DFT results

| compound | space group | case | functional | remark | result |
|---|---|---|---|---|---|
| YSi$_2$TaO$_8$ | I$\bar{4}$m2 | -1% uniaxial deformation along [100] | PBE | - | lattice constant c 6.003 Å; density 5.603 g/cm³; mean distance to the nearest neighbour 1.727 Å; shortest distance from Ta to its first shell of neighbours 2.090 Å; longest distance from Ta to its first shell of neighbours 2.194 Å; mean transverse strain 0.164 % |
| ordered Mo$_{0.25}$W$_{0.75}$S$_2$ | Imm2 | under biaxial strain of -3% in the (010) plane, other dimensions fixed | GFN1-xTB (tight binding) | doubtful | mean electron effective mass 0.84 m_e |
| ordered In$_{0.125}$Al$_{0.875}$P | R3m | - | PET-MAD-S 1.6 (machine-learned potential) | - | lowest optical phonon at the zone centre (negative if imaginary) 41.33 cm⁻¹ |
| InSbAl$_2$As$_4$ | Pm | - | PET-MAD-S 1.6 (machine-learned potential) | without LO-TO splitting | highest zone-center phonon frequency 372 cm-1 |